First-principles data

* polar orthorhombic hafnium oxide (space group Pca2_1, no. 29), vacant O site complexed with substitutional Mg on the Hf site, charge -1, spin 1/2, on the O site with 3 Hf at a mean 2.10 Å, about C1 symmetry, nucleus: Hf with 6 O at 2.02 to 2.20 Å, with the most spin: r²SCAN on HSE06 geometries (remark: hardly checked against measurements for such a metal; the electron may be partly the host's own; the orbital term is left out, and may be large; the isotropic part lacks core polarization) ¹⁷⁷Hf isotropic hyperfine parameter a_iso 170 MHz, ¹⁷⁷Hf anisotropic hyperfine parameter b (A∥ = a + 2b) 9.09 MHz